First-principles data

Task: estimate the DFT (r2SCAN) result for AgGa2O6Zr (Pc, no. 7).
Answer: calculated density 6.29 g/cm3, formation energy with respect to competing phases 76 meV/atom, cohesive energy 5.27 eV per atom and total density of states (TDOS) at E_F 0.11 per eV per atom

Q: What does r2SCAN+U give for Cd7Fe23O40 (P1, no. 1)?
A: The calculated density is 5.55 g/cm3 and the formation energy with respect to competing phases is 23 meV/atom.